DFT results

When the (110) face of Cu1 Ga1 Y2 (Fm-3m, No. 225) (7.4 Å thick layer) is calculated with HSE06, the computed energy band gap is 0.00 eV.
We ran PBEsol on the (010) face of Ag1 F4 Sc1 (P21/c, No. 14) (5.2 Å thick layer) and found that its computed energy band gap is 3.37 eV.